First-principles data

When the decomposition of adsorbed CH₃C into adsorbed CH₃ and adsorbed C on Al/Cu-terminated θ-CuAl₂(101) is calculated with harmonic transition-state theory on r2SCAN+rVV10//rev-vdW-DF2 (remark: the same calculation in rev-vdW-DF2 missed its lab check on barriers), the log10(kf/s⁻¹) at 200 °C is -3.2, the log10(kf/s⁻¹) at 300 °C is -0.3 and the log10(kf/s⁻¹) at 400 °C is 1.7. We ran rev-vdW-DF2 on W(cyclo[CCHCHCHCHCH]) adsorbed on Si-terminated tetragonal WSi2(112) precovered with 14.5 Si per nm² (1.24 nm² cell) (remark: the surface itself rearranges; the layer rearranges into a higher form than its reference, and a lower one may exist; the search may have missed a lower arrangement of the layer) and found that its Bader charge on the adsorbate (net) is -0.34 e, its work-function difference between the surface with and without the adsorbate is -0.69 eV and its highest unscaled harmonic adsorbate frequency ω_max is 3108 cm^-1.